DFT results

We ran DFT-r2SCAN on hexagonal Sc-Pt-Zn compound ScPt2Zn3 [P6/mmm, hexagonal] (remark: without LO-TO splitting) and found that its top optical phonon is 290 cm⁻¹. When tetragonal Y-Pd-Rh compound Y2PdRh [P4/mmm, tetragonal] is calculated with PET-OMAD-S (machine-learned potential), the shear modulus (Hill average) is 31.44 GPa, the Young's modulus (Hill average) is 85.37 GPa, the elastic constant C11 is 135.4 GPa, the elastic constant C12 is 83.94 GPa, the elastic constant C13 is 79.98 GPa and the elastic constant C33 is 142.1 GPa. We ran EAM (force field) on orthorhombic Mo-Pt compound MoPt [Pmma, orthorhombic] and found that its lowest optical phonon at the zone centre (negative if imaginary) is 26.57 cm⁻¹. We ran DFT-r2SCAN on rhombohedral Cs3PS3 [R3m, rhombohedral] (uniaxial strain ε = -0.75% along [1-100]) and found that its computed smallest direct gap is 2.856 eV. We ran DFT-PBEsol on rhombohedral magnesium cadmium zinc sulfide (MgCdZnS3) [R3m, rhombohedral] (remark: without LO-TO splitting) and found that its top optical phonon is 359 cm⁻¹. When Pt3Cu [P63/mmc] is calculated with DFT (LDA), the volume is 14 Å³ per atom. When rhombohedral Rh4Bi4Se3S [R3, rhombohedral] (ε = +1.6% along [11-20], all other strain components zero) is calculated with DFT-PBEsol, the lowest optical phonon at the zone centre (negative if imaginary) is 74.26 cm⁻¹. When NiAs-type TiS (applied [11-20]–[1-100] shear of +3%) is calculated with DFT-HSE06 (remark: without LO-TO splitting), the top optical phonon is 355 cm⁻¹. When orthorhombic Ta-Nb-Ni compound TaNb3Ni2 [Fmm2, orthorhombic] (at the lattice parameters of TaW3Ni2) is calculated with DFT-r2SCAN, the density of states within about 0.2 eV of the Fermi level is 1.015 states/eV per atom. When tetragonal Hf-Ag compound HfAg2 [P4/nmm, tetragonal] is calculated with HISS, the bulk modulus is 100 GPa. We ran PBEsol+DMFT on tetragonal lanthanum nickel silicide (LaNi2Si2) [I4/mmm, tetragonal] and found that its largest lasting moment of a d shell in the paramagnet is 0.082 μB, its largest instantaneous moment of a d shell is 0.998 μB and its mass enhancement of the quasiparticles is 1.207. When tetragonal strontium barium sulfide (Sr4BaS5) [I4/mmm, tetragonal] is calculated with DFT-PBEsol, the lowest optical phonon at the zone centre (negative if imaginary) is 46.42 cm⁻¹, the mean electronic relative permittivity is 4.884, the long-wavelength refractive index (mean over directions) is 2.210 and the birefringence (extraordinary less ordinary index) is -0.002. We ran DFT-r2SCAN on monoclinic Cd4Mg2Se3STe2 [C2, monoclinic] and found that its lowest optical phonon at the zone centre (negative if imaginary) is 39.77 cm⁻¹. We ran LC-ωPBE on cubic double perovskite Sr2AlNbO6 ((111) biaxial strain, ε∥ = +3%, ε⊥ = 0) and found that its computed smallest direct gap is 9.857 eV. We ran DFT-HSE06 on rhombohedral yttrium aluminum oxide (YAl3O6) [R3, rhombohedral] (ε = +2.25% along [0001], all other strain components zero) and found that its computed band gap is 6.9 eV. We ran DFT-PBEsol on rhombohedral magnesium mercury zinc sulfide (MgHgZn3S5) [R3m, rhombohedral] and found that its computed band gap is 0.9 eV.